DFT results

the (010) ZnBeTe2 surface [Pna21] was studied in r2SCAN meta-GGA, where its E_vac − E_VBM equals 5.45 eV. Within r²SCAN+rVV10, the (10-1) face of Na3SbO4 (sodium orthoantimonate) [P2/c] is found to have an E_vac − E_VBM of 5.39 eV.